{"formula": "3C-SiC", "sg": "F-43m", "case": "C on Si's site next to C on Si's site, 3C polytype, charge +1, spin 1/2, about Cs symmetry, nucleus: C with 3 C at 1.52 to 1.53 Å, part of the defect, 2.69 Å from the atom with the most spin", "xc": "r²SCAN on HSE06 geometries", "remark": "in a test radical the isotropic part was over 25% off the all-electron value", "isotropic ¹³C hyperfine coupling a [MHz]": 2.67, "axial ¹³C hyperfine coupling b (A∥ = a + 2b) [MHz]": -3.04}
{"formula": "diamond (carbon)", "case": "point defect Li_C, charge -1, spin 1, about Cs symmetry, nucleus: C with 4 C at 1.53 to 1.55 Å, 4.48 Å from the atom with the most spin, mean of 2 alike", "xc": "r²SCAN on HSE06 geometries", "remark": "in a test radical the isotropic part was over 25% off the all-electron value", "isotropic ¹³C hyperfine coupling a [MHz]": 8.70, "axial ¹³C hyperfine coupling b (A∥ = a + 2b) [MHz]": 1.46}